DFT results

Formula & System & Method & Average AIM (Bader) charge of Ta [e] & Average AIM (Bader) charge of Zr [e] & Average AIM (Bader) charge of Mg [e] & Average AIM (Bader) charge of O [e] \\
\hline
antipolar orthorhombic (Pbca) ZrO$_2$ co-doped with 3.12 cat.% Mg and 6.25 cat.% Ta & zero stress, one Zr$_{29}$Ta$_2$MgO$_{64}$ special quasirandom structure (SQS) & r2SCAN+rVV10 & 3.04 & 2.69 & 1.78 & -1.34 \\